Computed values

HSE06 gives MgGaAlTe3Se in P1 a calculated bandgap energy of 2.39 eV.
r2SCAN+U+rVV10 predicts that K4Ti4OBr12 in No. 12 has a ΔE to next VB (same spin) of 0.22 eV.
r²SCAN predicts that FePt2Au in P4/mmm has a log-log slope of magnetic moment versus volume of 0.34 and a bulk modulus B of 200 GPa.
r²SCAN predicts that Ta4Nb4Rh in No. 139 has a Ta–Rh nearest-neighbor distance of 2.80 Å and a Ta–Nb nearest-neighbor distance of 2.82 Å.